Simulation summary

DFT (r2SCAN) run on Al4PtCaGe2 (space group R-3m) finished: imaginary part of the interband dielectric function at 0.5 eV = 35, imaginary part of the interband dielectric function at 0.75 eV = 16, imaginary part of the interband dielectric function at 1 eV = 11, imaginary part of the interband dielectric function at 1.25 eV = 7.9, imaginary part of the interband dielectric function at 1.5 eV = 12, imaginary part of the interband dielectric function at 2 eV = 12
DFT (r2SCAN) run on Ti4Ag3YO12 (space group Im-3) finished: V/N = 10.9 Å^3/atom
DFT (r2SCAN) run on K2NiVS4 (space group Fddd) finished: electron DOS effective mass = 13 m₀, N_C (300 K) = 1.1e+21 cm⁻³, separation between the lowest conduction band and the next one of the same spin = 0.00 eV, ΔE from CBM to opposite-spin CBM = 0.66 eV, hole eff. mass = 4.0 m₀, m*_DOS,h = 4.0 m₀
DFT (r2SCAN) run on Mn2Sr2P2N (space group C2/m) finished: C44 = 42.1 GPa, C55 = 47.5 GPa, C66 = 44.7 GPa, C15 = -3.3 GPa, C25 = 13.9 GPa, C35 = -8.3 GPa